cubic Ru₂Ga₂Cu₃CaO₁₂ (Pn-3, No. 201) by r2SCAN+U -> site-projected magnetic moment of Cu -0.62 Bohr magnetons, site-projected magnetic moment of Ru 1.48 Bohr magnetons, site-projected magnetic moment of O 0.06 Bohr magnetons
tetragonal TaK₂PN₄ (I-4, No. 82) by r2SCAN shifted to the HSE06 gap -> photon energy at which the direct absorption coefficient reaches 1 μm⁻¹ 4.25 eV, calculated blueshift of the absorption onset from the bandgap 0.16 eV, photon energy at which the direct absorption coefficient reaches 10 μm⁻¹ 4.50 eV, direct contribution to the absorption coefficient at 589 nm 0.00 per μm, theoretical maximum power conversion efficiency of a 0.5 μm thick solar cell from direct absorption 0.0 %
tetragonal ZnScY₂N (P4/mmm, No. 123) by DFT-r2SCAN -> Zn-site Vzz -0.12 ×10²¹ V/m², (Vxx − Vyy)/Vzz at the Zn site 0.00, magnitude of e²qQ/h at the Zn site 0.342 MHz, position of the highest-frequency peak in the zinc NQR spectrum 0.102 MHz, N-site Vzz -0.67 ×10²¹ V/m², (Vxx − Vyy)/Vzz at the N site 0.00
tetragonal CrCdRb₂Cl₆ (I4/mmm, No. 139) by r2SCAN+U+rVV10 -> mean Cr spin magnetic moment including the spin polarization it induces 4 Bohr magnetons
monoclinic MoNiLi₄O₆ (C2, No. 5) by r2SCAN+U shifted to the HSE06 gap -> refractive index at 589 nm nearly normal to the ab plane 2.21, refractive index nb at 589 nm 2.32, refractive index n at 7° from [100] (λ = 589 nm) 2.35
tetragonal IrLaSiP (P4/nmm, No. 129) by DFT-r2SCAN -> E_form -1.31 eV/atom
monoclinic Zn₂Au₅Pd₅ (C2/m, No. 12) by DFT-r2SCAN -> colour parameter L* 80, a* coordinate in CIELAB color space 1, yellowness (b*) 5, C*ab 5
triclinic Fe₃K₆Br₁₄ (P1, No. 1) by r2SCAN+U+rVV10 shifted to the HSE06 gap -> refractive index n at 3° from [100] (λ = 589 nm) 1.90, 589 nm refractive index along an indicatrix axis inclined at 51° to b 1.93, refractive index at 21° from [001] at a wavelength of 589 nm 1.93
CoGa3 (Pnma) by DFT-r2SCAN (remark: elastically unstable) -> elastic constant C44 72.6 GPa, elastic constant C55 -5.5 GPa, elastic constant C66 64.4 GPa
monoclinic UPa₂Rb₂Se₆ (C2/m, No. 12) by r2SCAN+rVV10 -> site-projected magnetic moment of Pa 1.23 Bohr magnetons, site-projected magnetic moment of U 2.63 Bohr magnetons
cubic VNi₃Te₄ (P-43m, No. 215) by DFT-r2SCAN -> colour parameter L* 69, a* coordinate in CIELAB color space 13, yellowness (b*) -1, C*ab 14
Ni3PtGa4 (R3) by DFT-r2SCAN -> R at λ = 450 nm 49 %, R at λ = 550 nm 55 %, R at λ = 633 nm 55 %, R at λ = 650 nm 54 %
orthorhombic Ga₂Co₃Fe₃ (Pmmm, No. 47) by DFT-r2SCAN -> bulk modulus 174 GPa
rhombohedral Rb₅Fr₃H₈ (R-3m, No. 166) by r2SCAN+rVV10 -> nearest-neighbour Rb–H distance 2.98 Å, nearest-neighbour Fr–H distance 3.16 Å
SrNiAl4 (Cmcm) by DFT-r2SCAN -> E_form -0.36 eV/atom
monoclinic PrP₂ (P2₁/c, No. 14) by DFT-r2SCAN -> shear modulus of elasticity 50.2 GPa, elastic modulus 124 GPa, Poisson's ratio 0.24, density 5.05 g/cm3, hydrostatic bulk modulus 79.2 GPa, universal anisotropy index (5G_V/GR + KV/KR − 6) 0.15